B3LYP-D4/C-PCM run on fourth transition state in the aqueous cleavage of the Si-N bond of SiF3-NHSiF3 (a cluster model of silicon nitride) by HF2⁻, 3 further explicit waters, etchant at 1 mol/L, associative path; at this point: 2 H transfers finished: Si-N distance (bond to the leaving group) = 1.932 Å, magnitude of the imaginary frequency = 733 cm-1
B3LYP-D4/C-PCM run on third intermediate in the aqueous cleavage of the Si-N bond of Si(NH2)(OH)2-N(SiH3)2 (a cluster model of silicon nitride) by two HF, 3 further explicit waters, etchant at 1 mol/L, its parts already together, associative path; at this point: adduct finished: Si-N distance (bond to the leaving group) = 1.813 Å
B3LYP-D4/C-PCM run on the second intermediate in the aqueous cleavage of the Si-N bond of SiCl(OH)2-NHSiH3 (a cluster model of nitride with leftover Cl) by F⁻, 3 further explicit waters, etchant at 1 mol/L, associative path; at this point: adduct finished: Si-N distance (bond to the leaving group) = 1.918 Å, Si-F distance (new bond) = 1.634 Å, angle between the new bond and the bond to the leaving group = 89 degrees
B3LYP-D4/C-PCM run on first transition state of wet HF etching of the Si-N bond in Si(NH2)2(OH)-NH2, a silicon nitride cluster model, with H3PO4 in the solution, 3 further explicit waters, etchant at 1 mol/L, its parts already together, associative path; at this point: Si-F forms and H transfer finished: Si-N distance (bond to the leaving group) = 1.697 Å, magnitude of the imaginary frequency = 151 cm-1, Si-F distance (forming bond) = 2.437 Å, angle between the forming bond and the bond to the leaving group = 81 degrees